Simulation summary

At the AM05 level, Ag2CdGeSe2Te2 (C2) (remark: doubtful: it includes the strain energy of another functional's geometry) shows a ΔE_f of -0.2 eV per atom.